Calculated properties

Within r2SCAN, wurtzite-type AlN with zinc substituted on 16.7% and silicon on 16.7% of the cation sites ((0001) film, -2% epitaxial strain, one Al32Zn8Si8N48 SQS supercell) (remark: the same calculation in r2SCAN+rVV10 missed its lab check) is found to have an electromechanical coupling factor kt² of 1.9 %.
Within LDA, boron-doped Al0.67Sc0.33N, hexagonal BN-like polymorph with planarity enforced, 8.33% cation-site doping (ε_xx = ε_yy = +1% referred to the wurtzite phase's (0001) plane, one SQS realization, Al28Sc16B4N48) (remark: not checked against measurements) is found to have a total energy relative to the wurtzite-structure film of 126.1 meV per formula unit.